When a pseudomorphic Ir monolayer on Ru(0001) is calculated with RPBE (remark: the added element's arrangement is assumed), the vacuum work function is 5.24 eV. When the (6 5 $\bar{1}$) face of Mo (space group Im$\bar{3}$m) (unreconstructed (110) vicinal) is calculated with r2SCAN+rVV10 on rescaled PBEsol geometries (remark: not checked against measurements), the vacuum work function is 4.52 eV. When W(110) with 25% of its top-layer atoms replaced by Cu is calculated with PBEsol (remark: the added element's arrangement is assumed), the vacuum work function is 4.75 eV. We ran RPBE//rev-vdW-DF2 on an AlMo$_{3}$(100) slab (space group Pm$\bar{3}$n) (outer planes as cut: AlMo2/Mo/AlMo2/Mo at depths of 0.0/1.2/2.5/3.7 Å) (remark: not checked against measurements) and found that its vacuum work function is 4.47 eV. In the lab, Si (phase not stated) shows a work function of 4.9 eV ((100) face, atomically clean surface). When a Si(100) slab (space group Fd$\bar{3}$m) (relaxed 1×1 slab, 19.0 Å thick, cleaved across a 1.36 Å interlayer gap) is calculated with r2SCAN, the vacuum work function is 5.19 eV. We ran optB88-vdW//rev-vdW-DF2 on a Mo$_{3}$Si(110) slab (space group Pm$\bar{3}$n) (outer planes as cut: Mo2/Mo2/Mo2/Si2 at depths of 0.0/0.9/1.7/2.6 Å) (remark: not checked against measurements) and found that its vacuum work function is 4.22 eV. When the (112) surface of VAl3 (space group I4/mmm) (axes: 3.8 × 3.8 × 8.3 Å) is calculated with optB88-vdW//rev-vdW-DF2 (remark: not checked against measurements), the vacuum work function is 4.51 eV. We ran PBEsol on a NiSi$_{2}$(221) slab (fluorite structure, unreconstructed, terrace ending in a whole Si-Ni-Si layer, vicinal to (111), third lowest-energy edge termination in PBEsol at midway chemical potentials, whose least coordinated atom is Si with 4 neighbours, with 1 more Si atom per period than the crystal and its terraces would have) (remark: not checked against measurements) and found that its vacuum work function is 4.87 eV. When ZrAl3 (phase not stated) is measured, the work function is 3.31 eV (1400 K, approximate). We ran RPBE//rev-vdW-DF2 on the (103) surface of ZrAl3 (space group I4/mmm) (outer planes as cut: Al/Al/Al/Zr at depths of 0.0/0.4/0.8/1.2 Å, axes: 4.0 × 4.0 × 17.3 Å) (remark: not checked against measurements) and found that its vacuum work function is 4.16 eV. When CoSi (P213) is measured, the work function is 4.87 eV (polycrystal). We ran optB88-vdW//rev-vdW-DF2 on a CoSi(110) slab (space group P2$_{1}$3) (outer planes as cut: CoSi/Si/Si/CoSi at depths of 0.0/0.6/1.0/1.6 Å) (remark: not checked against measurements) and found that its vacuum work function is 5.01 eV. When pristine RuAl(110) is calculated with RPBE on r2SCAN+rVV10 geometries, the vacuum work function is 4.58 eV. Experimentally, TaAl3 (phase not stated) has a work function of 3 eV (1500 K, approximate). When a TaAl$_{3}$(101) slab (space group I4/mmm) (outer planes as cut: Al/Al/Ta/Al at depths of 0.0/0.9/1.8/2.6 Å, axes: 3.8 × 3.8 × 8.6 Å) is calculated with rev-vdW-DF2 (remark: not checked against measurements), the vacuum work function is 3.98 eV. We ran rev-vdW-DF2 on bare tetragonal W2N(001), of the β-Mo2N type (remark: the surface is metastable, as it has a lower form) and found that its vacuum work function is 4.22 eV. We ran r2SCAN on cleavage along a (111) plane doped with Ni at Al sites in Al (space group Fm$\bar{3}$m) (Γ_Ni = 3.63 nm⁻² (1 per 4 primitive 2D cells), cell charge q = 0, cut between atomic planes spaced by 2.30 Å, post-cleavage state with Ni on the geometry-optimized surface) and found that its vacuum work function (of the face with Ni) is 4.14 eV. When Pt2Si (I4/mmm) is measured, the work function is 5.6 eV (approximate mid-value of reported values). When a Pt$_{2}$Si(101) slab (space group I4/mmm) (outer planes as cut: Pt/Pt/Si/Pt at depths of 0.0/1.7/2.5/3.3 Å, axes: 4.0 × 4.0 × 6.0 Å) is calculated with RPBE//rev-vdW-DF2 (remark: not checked against measurements), the vacuum work function is 4.27 eV. When one layer of pseudomorphic Ag on Pt(111) is calculated with r2SCAN+rVV10 (remark: the slab's magnetism may be an artefact; the added element's arrangement is assumed), the vacuum work function is 4.78 eV.